Simulation summary

Ti₃In [No. 225], V_Ti⁰ (next to 8 Ti), 32-site supercell / GGA-PBEsol / mean density of states in a window of roughly ±0.4 eV centred on EF: 1.405 states/eV per atom / electron spin polarization in an energy window around EF: -10.02 % / net μ_spin per cell: 9.403 μ_B / max. atomic spin moment ms: 1.251 μ_B